Task: estimate the r2SCAN result for HfZr2TiO8 in C222 (+1.6% uniaxial strain along [001]).
Answer: lowest optical phonon at the zone centre (negative if imaginary) 100.2 cm⁻¹

Q: What does r2SCAN give for wurtzite Si0.5Ge0.5 (uniaxially strained by -2% along [1-100])?
A: The lowest optical phonon at the zone centre (negative if imaginary) is 76.07 cm⁻¹.